When ZrHfO$_2$Se$_2$ (#4) is calculated with HSE06, the theoretical energy gap is 3.02 eV.
We ran r2SCAN+rVV10 on Ti$_7$S$_{13}$ (#150) and found that its theoretical energy gap is 0.00 eV.
When Au$_2$MgTm (#225) is calculated with r2SCAN (remark: 4f levels left out), the theoretical energy gap is 0.00 eV.
We ran HSE06 on Mo$_2$V$_2$K$_2$SiO$_{12}$ (#19) and found that its theoretical energy gap is 2.14 eV.
We ran r2SCAN on BaVO$_6$P (#14) and found that its theoretical energy gap is 2.80 eV.
When Ga$_6$CdMg$_{16}$PbAg$_8$S$_{32}$ (#111) is calculated with r2SCANh, the theoretical energy gap is 1.63 eV.
When ZnY$_2$F$_8$ (#82) is calculated with DD-r2SCANH with spin-orbit coupling, the theoretical energy gap is 11.92 eV.
We ran r2SCAN+rVV10 on MgAl4As4Te (Cmc21) and found that its theoretical energy gap is 1.79 eV.
When TaB17N18 (Cm) is calculated with HSE06+D3, the theoretical energy gap is 1.32 eV.
We ran HSE06 on HfMgO$_3$ (#185) and found that its theoretical energy gap is 6.39 eV.
When K$_2$La(NO$_3$)$_5$·2H$_2$O (#43) is calculated with HSE06, the theoretical energy gap is 5.62 eV.
We ran G0W0 with spin-orbit coupling on HfGeO$_4$ (#14) and found that its theoretical energy gap is 5.85 eV.